Simulation summary

a single Ir adatom on α-cristobalite SiO2(101) with 2.4 OSiMe3 and 2.4 OH per nm² (adsorbed without reacting with the surface) was studied in rev-vdW-DF2 (remark: the same calculation in r2SCAN+rVV10 missed its lab check; may include a change of the surface itself; an atom lies within the surface; rests on an intact structure that is metastable against reacting with the surface), where its binding energy relative to the free atom (positive = bound) equals 1.96 eV.
Within rev-vdW-DF2, an individual Ir adatom on the (2×1) reconstruction of Si(100) with all dimer atoms singly F-terminated (including reactions with the surface) (remark: the same calculation in r2SCAN+rVV10 missed its lab check; an atom lies within the surface; it reacts with the surface, and a lower structure may well be missing) is found to have a binding energy relative to the free atom (positive = bound) of 6.20 eV.